Calculated properties

- MgLaSn (P4/nmm), (100) surface, 18.4 Å film: r²SCAN ⟨d<sub>NN</sub>⟩ 3.067 Å, separation of the film's two opposite outermost atomic planes 16.75 Å, shortest interatomic distance 2.876 Å
- Ti4GaS8 (F-43m), (001) surface, 9.8 Å film: r²SCAN ⟨d<sub>NN</sub>⟩ 2.317 Å, separation of the film's two opposite outermost atomic planes 7.921 Å, shortest interatomic distance 2.236 Å
- Ni<sub>4</sub>Au<sub>2</sub>Si<sub>7</sub>, thin (001)-oriented layer, about 8 Å thick, with Pt for the outermost Ni: PBEsol ⟨d<sub>NN</sub>⟩ 2.336 Å, height difference Δz between the highest and lowest atoms 6.279 Å, first-neighbor distance from a substitutional site to the film's host atoms 2.322 Å
- CuGa<sub>2</sub>Te<sub>4</sub>(101) surface (I-42m), 15.5 Å film: r²SCAN ⟨d<sub>NN</sub>⟩ 2.570 Å, separation of the film's two opposite outermost atomic planes 14.67 Å, shortest interatomic distance 2.494 Å
- AgIn<sub>5</sub>, thin (110)-oriented layer, about 9 Å thick, with Zn for the outermost In: PBEsol ⟨d<sub>NN</sub>⟩ 2.649 Å, height difference Δz between the highest and lowest atoms 7.050 Å, first-neighbor distance from a substitutional site to the film's host atoms 2.642 Å
- V5Ni (Cmmm), (010) surface, 18.1 Å film: r²SCAN ⟨d<sub>NN</sub>⟩ 2.466 Å, separation of the film's two opposite outermost atomic planes 15.96 Å, shortest interatomic distance 2.419 Å
- Sc2AuGa3 (P3m1), (11-20) surface, 8.6 Å film: r²SCAN ⟨d<sub>NN</sub>⟩ 2.653 Å, separation of the film's two opposite outermost atomic planes 6.885 Å, shortest interatomic distance 2.527 Å
- TlSbO<sub>4</sub>(100) surface (Cmmm), 3.4 Å film: PBEsol ⟨d<sub>NN</sub>⟩ 2.071 Å, separation of the film's two opposite outermost atomic planes 2.683 Å, shortest interatomic distance 2.039 Å
- ScTi<sub>4</sub>Ir<sub>5</sub>(110) surface (P4/mmm), 6.2 Å film: r²SCAN ⟨d<sub>NN</sub>⟩ 2.624 Å, separation of the film's two opposite outermost atomic planes 4.577 Å, shortest interatomic distance 2.537 Å
- AgCuF<sub>6</sub>(11-20) surface (R-3), 7.9 Å film: PBEsol ⟨d<sub>NN</sub>⟩ 1.829 Å, separation of the film's two opposite outermost atomic planes 7.948 Å, shortest interatomic distance 1.723 Å
- RuPt<sub>3</sub>, thin (110)-oriented layer, about 10 Å thick ({100} on the underlying cubic axes), with Ni for the outermost Pt: PBEsol ⟨d<sub>NN</sub>⟩ 2.536 Å, height difference Δz between the highest and lowest atoms 7.308 Å, first-neighbor distance from a substitutional site to the film's host atoms 2.451 Å
- Sc<sub>2</sub>V<sub>3</sub>O<sub>8</sub>(100) surface (C2/m), 14.9 Å film: r²SCAN ⟨d<sub>NN</sub>⟩ 1.949 Å, separation of the film's two opposite outermost atomic planes 13.58 Å, shortest interatomic distance 1.884 Å
- RuZn<sub>3</sub>(100) surface (I4/mmm), 9.3 Å film: r²SCAN ⟨d<sub>NN</sub>⟩ 2.563 Å, separation of the film's two opposite outermost atomic planes 8.015 Å, shortest interatomic distance 2.493 Å
- Fe<sub>3</sub>Ir(0001) surface (R-3m), 5.1 Å film: PBEsol ⟨d<sub>NN</sub>⟩ 2.382 Å, separation of the film's two opposite outermost atomic planes 3.707 Å, shortest interatomic distance 2.358 Å
- Bi<sub>3</sub>Se<sub>3</sub>O(0001) surface (P6<sub>3</sub>/m), 9.0 Å film: r²SCAN ⟨d<sub>NN</sub>⟩ 2.509 Å, separation of the film's two opposite outermost atomic planes 5.991 Å, shortest interatomic distance 2.218 Å
- Mn<sub>3</sub>Ga<sub>4</sub>(10-11) surface (R-3m), 7.1 Å film: r²SCAN ⟨d<sub>NN</sub>⟩ 2.549 Å, separation of the film's two opposite outermost atomic planes 5.896 Å, shortest interatomic distance 2.492 Å